DFT results

Compound	Symmetry	Case	Functional	Result
ordered In0.25Ga0.5Al0.25As	Amm2, No. 38	-2% uniaxial strain along [100]	r2SCAN+D4	energy difference ΔE with respect to the unstrained lattice 3.341 meV/atom; uniaxial tensile stress (negative in compression) -2.266 GPa
Ga2AlBSb4	P3m1, No. 156	+2% biaxial strain in the (0001) plane	MACE-MPA-0 (machine-learned potential)	energy difference ΔE with respect to the unstrained lattice 7.286 meV/atom; average in-plane stress (tensile positive) 2.123 GPa
SrCaZrPbO6	R3, No. 146	+1.6% uniaxial strain along [1-100]	r2SCAN+rVV10	energy difference ΔE with respect to the unstrained lattice 2.032 meV/atom; uniaxial tensile stress (negative in compression) 2.937 GPa
HfSeH2	R-3m, No. 166	-1% biaxial strain in the (0001) plane	r2SCAN+rVV10	energy difference ΔE with respect to the unstrained lattice 2.186 meV/atom; average in-plane stress (tensile positive) -2.694 GPa